Computed values

According to HSE, the point defect N_S in KScS2 (space group R-3m) (12.5% N) has a computed widest gap near the Fermi level of 2.774 eV and a computed gap between filled and empty levels of 0.000 eV.
At the optB88-vdW level, a neutral W vacancy (site 1 of 3) in TaW3S5Se3 (space group P3m1) (36-atom cell) shows a density of states within about 0.4 eV of the Fermi level of 0.362 states/eV per atom.
At the SevenNet-0 (machine-learned potential) level, Zn4Cu3Ag (space group R-3m) shows a transverse speed of sound in a polycrystal of 1.401 km/s and an elastic Debye temperature of 196.5 K.
According to GGA-PBEsol, the (001) face of Hf2ZrCN2 (space group Immm) (9.7 Å film) has a surface energy of 2.9 J/m².
According to EV93, ScCoFeGe2 (space group I-4m2) has a density of states within about 0.2 eV of the Fermi level of 0.588 states/eV per atom.
According to BEEF-vdW, YRu2Ge2 (space group I4/mmm) (remark: doubtful: it includes the strain energy of another functional's geometry) has a formation energy of -0.6 eV per atom.
According to GGA-PBEsol, a neutral La vacancy in LaScPd6 (space group P4/mmm) (32-atom cell) has a density of states within about 0.4 eV of the Fermi level of 0.695 states/eV per atom.
According to PET-OMat-S (machine-learned potential), the (010) face of La3PSe2 (space group C2/m) (12.7 Å film) has a surface energy of 1.1 J/m².